Computed values

Calculations on a free pair of neutral argon and bromine atoms (lowest state found, E_int/Vnn, with Vnn the nuclear repulsion energy) with scalar-relativistic r2SCAN (remark: not checked against measurements) yield a Coulomb screening function at an internuclear distance of 3 Å of 3.96e-07.